N on O's site in monoclinic HfO2 (P21/c) (on the O site with 3 Hf neighbours at a mean 2.08 Å, net spin 1 μB at charge +6 and 0 μB at charge +5, in a metastable form at charge +5) was studied in DD-r2SCAN (remark: it has rearranged away from the named sites; an unsure charge correction; the host also self-traps holes; such values missed their lab check), where its vertical photoionization energy (hole release from charge +6) equals 2.80 eV.
Within HISS, a Re atom occupying a Si lattice site (Re_Si) in α-quartz silica (total magnetic moment 4 μB for q = -1 and 3 μB for q = -2, metastable configuration at q = -1) (remark: such values missed their lab check) is found to have a vertical photoionization energy (electron release from charge -2) of 5.33 eV and a vertical emission energy if radiative (hole capture at charge -2) of 3.65 eV.